Simulation summary

According to LAK on r2SCAN geometries, a Ga atom (bonded to 4 O; 3.98 Å from the defect) at an O vacancy holding one H (charge -1; as H on metal; the missing O was bonded to 2 In and 1 Ga; nearest metals Ga at 2.1 Å, Ga at 2.3 Å, In at 2.6 Å, In at 2.8 Å and In at 3.5 Å) in a-InGaZnO4 (remark: such values missed their lab check; a learned potential made the glass; it may ionize in a larger cell; metals trap two of the electrons, and in HSE06 such forms are almost never as stable as charge +1) has a NQCC C_Q for Ga-71 of -11.7 MHz.